When LaCo5Ge3 (Cmcm) is calculated with r2SCAN meta-GGA, the bulk elastic modulus is 130 GPa.

We ran r²SCAN+rVV10 on GeSiTe3 (P-1) and found that its bulk elastic modulus is 12 GPa.